| formula | symmetry | functional | remark | ΔE$_f$ [eV/atom] |
|---|---|---|---|---|
| ordered Mg$_{0.5}$Cd$_{0.5}$S | I4$_1$/amd | r2SCAN | - | -1.20 |
| Al2 Si2 Ti1 | P-3m1 | RPA@r2SCAN | - | -0.08 |
| In1 Sb3 Se4 Te2 | R3m | HSE06 | doubtful: it includes the strain energy of another functional's geometry | -0.24 |
| As1 Cd3 Hg1 P3 Sb4 | Cm | SOGGA | - | 0.12 |
| In2Ga3P3Se3 | Pmm2 | PBEsol | - | -0.42 |
| TaIrPtZn | I-4m2 | HSE06 | - | -0.75 |
| Y6Cu2AlIn3 | I4mm | PBEsol | - | -0.42 |
| N3 Y1 Zr2 | P-3m1 | LDA | - | -2.41 |
| Ni1 Ti2 W1 | P4/mmm | RPA@r2SCAN | - | -0.15 |
| Co1 Cu2 Ni3 | P3m1 | HSE06 | doubtful | -0.04 |
| Ti2Al2CN | Imm2 | LDA | - | -0.71 |
| Ba1 Pt1 Zr1 | P4/nmm | r2SCAN | - | -0.76 |
| Cd2 Hg1 Se1 Te2 | Cm | PBEsol | - | -0.35 |
| Ga1 Ti5 | Cmmm | LDA | doubtful: it includes the strain energy of another functional's geometry | -0.23 |
| ordered Hg$_{0.5}$Zn$_{0.5}$Se | I-42d | SCAN+rVV10 | - | -0.46 |
| Ag1 Au1 P1 Sb1 Sr2 | Cm | BLYP | doubtful: it includes the strain energy of another functional's geometry | -0.83 |
| Cd2 Hg2 S5 Zn1 | I-4m2 | r2SCAN+rVV10 | - | -0.63 |
| Hf1 N4 Nb2 Ta1 | Pmm2 | PBEsol | - | -1.36 |
| Pt1 S1 Se3 Ti1 | P3m1 | r2SCAN | doubtful: it includes the strain energy of another functional's geometry | -0.87 |
| Hf1 Pt1 S8 Ti2 | P3m1 | r2SCAN+rVV10 | - | -1.38 |
| Eu1 I1 O4 Sb2 | P4/mmm | r2SCAN | - | -1.87 |
| ScInSSe | R3m | PET-OMat-S (machine-learned potential) | - | -1.24 |
| InTiF5 | Imm2 | SevenNet-0 (machine-learned potential) | - | -2.90 |
| Ge2 La1 O10 Sc2 Y1 | C2 | MACE-MPA-0 (machine-learned potential) | - | -3.02 |